Simulation summary

Formula, Symmetry, Case, Method, Remark, Result
neutral Si atom interacting with a neutral Sb atom in vacuum, -, "lowest electronic state found, classical scattering by the repulsive part of the potential, by centre-of-mass energy", scalar-relativistic MP2, not checked against measurements; the basis may hold a barely bound electron too tightly, diffusion cross section at 3000 eV 0.591 Å²
interstitial hydrogen in amorphous indium gallium oxide (In:Ga = 1:1), -, -, HSE06 (relaxed in HSE06), "a learned potential made the glass; not checked against measurements; leaves out levels buried in the valence band; some of its traps are shallow in r2SCAN, and may ionise in a larger cell", "standard deviation over sites of the filled Kohn-Sham defect level (charge -1, as a hydroxyl beside two trapped electrons) 0.36 eV"
the reaction Ru(chd)(CO)3* + O* → Ru(CO)3* + cyclo[CH(O)CH2CH2CHCHCH]* on Ru(10-15), -, "chd: 1,3-cyclohexadiene", harmonic transition-state theory on RPBE//rev-vdW-DF2, "the barrier may be far too high, as the path may not begin at the reactant's lowest pose; only an estimate, as no saddle converged", "log10 k_fwd (s⁻¹ per site, unit coverages) at 200 °C -12.4; log10 k_fwd (s⁻¹ per site, unit coverages) at 300 °C -7.4; log10 k_fwd (s⁻¹ per site, unit coverages) at 400 °C -3.9; log10 of the site-normalized backward rate constant in s⁻¹ at unit coverages, 300 °C -11.8"
bare Cu(111), -, "tetrakis(ethylmethylamido)hafnium adsorbed on a full inhibitor layer of acetic acid (bound by AcOH → C2H3O2* + ½ H2; 6.7 per nm²), 1.48 nm² cell, gas at 10 Pa", transition-state theory on optB88-vdW//r²SCAN+rVV10, not checked against measurements; with estimated vibrations, "log10 of the equilibrium fractional coverage by the intact molecule at 250 °C, ignoring reactions -9.7"
elementary step Al(CH₃CH(CH₂)CH₃)2* + TiCl₄* → Al(CH₃CH(CH₂)CH₃)2Cl* + TiCl₃* on γ-TiAl(110) with Al termination, -, -, harmonic transition-state theory on rev-vdW-DF2, this method missed its lab check on barriers; the program warned about an electronic state; a lower minimum lies just before the saddle, "log10 k_fwd (s⁻¹ per site, unit coverages) at 200 °C 8.1; log10 k_fwd (s⁻¹ per site, unit coverages) at 300 °C 8.9; log10 k_fwd (s⁻¹ per site, unit coverages) at 400 °C 9.5"
monoclinic HfO2, P21/c, "Mo on Hf's site, charge 0, spin 1, about C1 symmetry, nucleus: Mo with 7 O at 2.01 to 2.19 Å, part of the defect and with the most spin", DD-PBE0 on HSE06 geometries, "transition-metal guests' couplings missed their lab check; the orbital term is left out, and may be large", isotropic ⁹⁵Mo hyperfine coupling a 92.4 MHz; axial ⁹⁵Mo hyperfine coupling b (A∥ = a + 2b) -9.47 MHz
(101)-oriented α-cristobalite SiO₂ with a single-silanol surface concentration of 4.9 × 10¹⁴ cm⁻², -, "O atom (in C6H18N3O3Sn; bonded to H and O; donating an H bond to O) of the adsorbed product of the step O-Sn(NMe2)3* + O3 → O-Sn(NMe2)2(NMeCH2-OOOH)* (earlier: Sn(NMe2)4 binds at O-H and loses NMe2 as HNMe2), coverage 0.61 per nm²", HSE06 ΔSCF on r²SCAN+rVV10 geometries, "its lab check passed, but had no case like this; the product may have lower forms; less sure, as electrons probably drifted into a level that the hole pulls down", "O 1s binding energy (referenced to the vacuum level of the adsorbate-free surface, calibrated to one measured line) 539.50 eV; EB(O 1s) − EB(substrate O 1s) 1.55 eV"
MoN, "Pnma, #62", silicon interstitial, DFT (r2SCAN), -, Si Bader charge 2.19 e; local magnetic moment on Si 0.0 μ_B; defect relaxation volume 14.1 Å³; shortest Si-N interatomic distance 1.78 angstrom
vacuum-separated ZrO₂ (001) slab containing 6 cation layers and constructed from the monoclinic structure (space group P21/c), -, with 1 H2O taken up on each face per 27 Å² cell, one-shot HSE06 on r²SCAN+rVV10 orbitals and geometries, not checked against measurements, formation energy relative to monoclinic P21/c bulk and gas-phase H₂O at 0 K 113.5 meV per cation
Mo, "Im3̄m, #229", niobium at a substitutional site, DFT (r2SCAN), not checked against measurements, solution energy of Nb relative to bulk Nb -0.40 eV
rutile TiO2 with 2 Al for Ti and 2 Sb for Ti in 8 formula units, -, "lowest arrangement found, stress-free, space group Cmmm", r²SCAN+rVV10, not checked against measurements, normalised weight w_O at the valence band edge 0.99; fraction of Ti character at the bottom of the conduction band 0.75; fraction of O character at the bottom of the conduction band 0.13; fraction of Sb character at the bottom of the conduction band 0.10
the reaction IrF6* → IrF5* + F* on Ir(111) precovered with 3.9 NH per nm², -, 1.03 nm² cell, RPBE//rev-vdW-DF2, "the layer has a lower arrangement that the search missed; the barrier may be far too high, as the path may not begin at the reactant's lowest pose; the search may have missed a lower arrangement of the layer", "ETS − EIS, with the adsorbed reactant as initial state 0.73 eV; transition-state energy referenced to the vapor-phase reactant -1.09 eV; transition-state energy relative to that on the clean surface, both referenced to the gas phase -0.35 eV"
the gas-phase dissociation GaMe2(NH3)⁻ (in loosely held pieces) → GaMe2⁻ + NH3, -, -, ωB97M-V//ωB97X-D3(BJ), not checked against measurements, 0 K dissociation energy 0.22 eV
neutral Mg atom interacting with a neutral Rh atom in vacuum, -, "lowest electronic state found, spin-unrestricted", scalar-relativistic Hartree-Fock, unlike r2SCAN's, N↑ − N↓ at 0.6 Å separation 5; N↑ − N↓ at 2.2 Å separation 3
amorphous InGaZnO4, -, "In atom (neighbours O at 2.09, 2.14, 2.17, 2.32 and 2.41 Å; H at 1.90 Å; nearest metal Zn at 3.05 Å; 1.9 Å from the defect) at interstitial H (charge -1; as H on metal; nearest metals In at 1.9 Å, Zn at 2.1 Å, Ga at 2.1 Å, Zn at 2.3 Å and In at 3.1 Å)", LAK ΔSCF on r²SCAN geometries, "not checked against measurements; a learned potential made the glass; usually not the lowest form at this charge; without the cell's charged background, about 0.2 eV higher per unit of positive charge", ΔBE(In 3d) relative to the In mean in the defect-free film -0.04 eV
TiN(100) (clean surface), -, "tricarbonyl(trimethylenemethane)ruthenium adsorbed on a full inhibitor layer of methanethiol (bound by MeSH → CH3S* + ½ H2; 6.2 per nm²), less one molecule per cell,, 1.78 nm² cell, gas at 10 Pa", transition-state theory on optB88-vdW//r²SCAN+rVV10, not checked against measurements; with estimated vibrations, "log10 of the equilibrium fractional coverage by the intact molecule at 250 °C, ignoring reactions -10.4"
half-Heusler NiZnSb, -, r2SCAN structure, r²SCAN + spin-orbit coupling, -, ρ₀λ product (constant mean free path approximation) 10.0 ×10⁻¹⁶ Ω m²
pristine NiAl (110) facet, -, "C atom (bonded to 2 H, C and Al, and to Al of the surface) of intact adsorbed AlEt3, coverage 1.08 per nm²", RPBE ΔSCF on r²SCAN+rVV10 geometries, not checked against measurements, "core-level C 1s binding-energy shift (relative to C bonded to 2 H, C and Al in gaseous AlEt3, after adding the adsorbate-free surface's work function) -1.14 eV"
gaseous Ir(NH2)2⁻, -, "singlet, anion of: diamidoiridium", ωB97X-D3(BJ), -, distance from the iridium centre to a ligand nitrogen atom 1.907 angstrom; θ(N–Ir–N) 180 °
amorphous Si3N4 with 4.3 NH2 and 4.3 NH per nm², -, "reaction N-[C2H6ClSi]* + MoO2Cl2 → N-MoOCl2(O[C2H6ClSi])* at a full inhibitor layer of dichlorodimethylsilane (bound by SiMe2Cl2 + H* → SiC2H6Cl* + HCl; 2.6 per nm²), 1.16 nm² cell", optB88-vdW//r²SCAN+rVV10, not checked against measurements; an unconfirmed saddle; its edge-sharing tetrahedra may be unusually reactive; one patch of a glass that a learned potential made; the slab has a lower form, ΔE‡ relative to the separated reactants 1.45 eV; surface reaction barrier starting from the adsorbed state 2.22 eV
bare β-Ga₂O₃ (010) surface, -, "reacted hexafluoroacetylacetone (enol) (split into C5HF6O2 (on Ga and O) and H (on O)), coverage 0.73 per nm²", r²SCAN on r²SCAN+rVV10 geometries, "the surface is metastable, as it has a lower form; other products may be lower", ΔE_vac relative to the adsorbate-free surface 0.11 eV
amorphous In-Ga-Zn oxide (In:Ga:Zn = 5:1:3), -, "O atom (neighbours Zn at 1.88 Å (which has 4 O), Ga at 1.90 Å (4 O), Zn at 1.96 Å (4 O), Zn at 2.04 Å (4 O)), defect-free, quenched sample 2", LAK ΔSCF on r²SCAN geometries, not checked against measurements; a learned potential made the glass, ΔBE(O 1s) relative to the O mean in the defect-free film 0.80 eV
amorphous SiO2 with one OH group to six Si (modelled as Si36O75H6), -, one H2 molecule, r²SCAN+rVV10, not checked against measurements; the glass is a bond-switching model, "dissolution energy at the most favourable site (referenced to the free gas, negative for binding, 5-cell median) -0.13 eV; zero-point-corrected solution energy at the lowest-energy site (gas-phase reference, negative when bound, median over 5 cells) -0.08 eV"
amorphous oxide with a metal composition of In:Ga:Zn = 1:1:4, -, "O atom (bonded to 4 Zn; 3.21 Å from the defect) at interstitial H (charge -1; as a hydroxyl; nearest metals Ga at 2.4 Å, Zn at 2.5 Å, Zn at 2.6 Å, Ga at 2.8 Å and Ga at 3.0 Å)", HSE06 on r²SCAN geometries, "such values missed their lab check; a learned potential made the glass; it may ionize in a larger cell; metals trap two of the electrons, and in HSE06 such forms are almost never as stable as charge +1; the sign means little, as η is near 1", C_Q (e²qQ/h) of ¹⁷O 2.55 MHz